Simulation summary

With SevenNet-l3i5 (machine-learned potential), we obtain for Ti4PtGa [I422] a volume of 17.0 Å³/atom.
With LDA, we obtain for rock-salt stannous telluride (uniaxially strained by +1.5% along [111]) an energy relative to the unstrained cell of 0.826 meV/atom and a uniaxial stress, positive in tension of 0.565 GPa.
With evGW@r2SCAN, we obtain for RbLiSnF6 [P312] a calculated band gap of 11.62 eV.
Calculations on Ru2NiGe2 [I4mm] with MACE-MPA-0 (machine-learned potential) yield a lowest optical phonon at the zone centre (negative if imaginary) of 73.59 cm⁻¹.
Calculations on VRu2Ga [P4/mmm] with TPSS yield a density of states within about 0.4 eV of the Fermi level of 0.511 states/eV per atom.
Calculations on Ir2BiAsS2 [P21] with PET-OMat-S (machine-learned potential) yield a volume of 18.4 Å³/atom.
Calculations on Co3CuInSb [P3m1] with r²SCAN yield a magnetic moment of 0.51 μB/atom.
With r²SCAN, we obtain for Ru2FeAl [Fm-3m] (spin arrangement: tetrahedral) a magnetic moment of 0.00 μB/atom.
Calculations on MoRh3Al2 [P4/mmm] (ε = +1.5% along [001], all other strain components zero) with PBEsol (remark: doubtful: the average over energy may be far from the value at the Fermi level itself, and can even change the other way) yield a density of states within about 0.2 eV of the Fermi level of 0.417 states/eV per atom.
With r²SCAN, we obtain for PbSnSSe [Pmm2] an electron effective mass of 0.22 m_e.
Calculations on Eu3ScPt4 [P4/mmm] with PBEsol yield a transverse speed of sound in a polycrystal of 1.599 km/s and an elastic Debye temperature of 195.3 K.
Calculations on PbPdBN [P4/nmm] with HSE06 (remark: doubtful: it includes the strain energy of another functional's geometry) yield a formation energy of -0.04 eV/atom.